Calculated properties

the aqueous equilibrium [Ni(H2O)6]²⁺ + C2H2N3⁻ ⇌ [Ni(C2H2N3)(H2O)5]⁺ + H2O, ligand, in any protonation state: 1,2,4-triazole; PBE0-D3(BJ)/SMD//B3LYP-D4 with no outer waters (remark: the same calculation in ωB97M-V/SMD missed its lab check; the method's mean absolute error on like measurements is 8.8 log units); base-10 logarithm of the binding constant K at 25 °C: 11.9